1. Ta4Nb7Mo (I4/mmm): PBEsol near-Fermi-level density of states (DOS, window half-width ≈ 0.4 eV) 1.254 states/eV per atom
2. Hf2ZrTiN2 (Amm2): r2SCAN near-Fermi-level density of states (DOS, window half-width ≈ 0.4 eV) 0.426 states/eV per atom
3. Ti4Bi2SbAs5 (Pm): LDA near-Fermi-level density of states (DOS, window half-width ≈ 0.4 eV) 0.333 states/eV per atom, E_mix (ref. Ti2BiSb3 and Ti2BiAs3, both Fmm2) 8.508 meV per atom
4. ZrNbB4 (Pmma), superlattice, 2/2 stacking: LDA near-Fermi-level density of states (DOS, window half-width ≈ 0.4 eV) 0.255 states/eV per atom
5. TaNb3B4 (Cm): SCAN near-Fermi-level density of states (DOS, window half-width ≈ 0.4 eV) 0.225 states/eV per atom
6. SnPb3Ge4Si4 (P1): PBEsol near-Fermi-level density of states (DOS, window half-width ≈ 0.4 eV) 0.137 states/eV per atom, Voigt–Reuss–Hill shear modulus 30.57 GPa, E_Hill 77.54 GPa, highest Gamma-point phonon wavenumber of the calculated cell 407.9 cm^-1, E_mix (ref. SnGeSi and PbGeSi, both C2/m) 3.645 meV per atom, ν_VRH 0.268
7. LaCoGe (P4/nmm): BEEF-vdW near-Fermi-level density of states (DOS, window half-width ≈ 0.4 eV) 0.884 states/eV per atom, spin polarization around the Fermi energy 3.42 %, max. atomic spin moment ms 0.758 Bohr magnetons
8. ZrTi (P-3m1), superlattice, 4/4 stacking: vdW-DF-C09 near-Fermi-level density of states (DOS, window half-width ≈ 0.4 eV) 1.312 states/eV per atom
9. W3Zn2CdGe6 (Fmmm): HSE06 near-Fermi-level density of states (DOS, window half-width ≈ 0.4 eV) 0.482 states/eV per atom
10. PdAuCuIn (P-1): HSE06 near-Fermi-level density of states (DOS, window half-width ≈ 0.4 eV) 0.273 states/eV per atom
11. NiPtPd8Bi2 (C2/m): r²SCAN+SOC near-Fermi-level density of states (DOS, window half-width ≈ 0.4 eV) 0.832 states/eV per atom
12. LuTi2Co3 (P4/mmm): MS-PBEl near-Fermi-level density of states (DOS, window half-width ≈ 0.4 eV) 0.454 states/eV per atom, spin polarization around the Fermi energy 53.26 %, max. atomic spin moment ms 1.257 Bohr magnetons